First-principles data

When the lithium gallium telluride LiGaTe$_{2}$ (space group R$\bar{3}$m, No. 166) is calculated with MS1, the density of states N(E) averaged over approximately E$_{F}$ ± 0.2 eV is 0.348 states/eV per atom and the average Fermi velocity is 4.698 10⁵ m/s. We ran r2SCAN on Sc$_{3}$Sn intermetallic (space group P6$_{3}$/mmc, No. 194) (on the lattice of Ti3Sn) and found that its density of states N(E) averaged over approximately E$_{F}$ ± 0.2 eV is 1.485 states/eV per atom.